DFT results

NiMnP₂O₈ (R3) by r2SCAN+U => E_form -2.09 eV per atom
PdV₂N (R3m) by r²SCAN => E_form -0.79 eV per atom
C₁₀H₁₀N₂O (P-1) by r2SCAN+rVV10 => E_form -0.10 eV per atom
Sn₃GaPt₁₂ (P4/mmm) by r²SCAN => E_form -0.41 eV per atom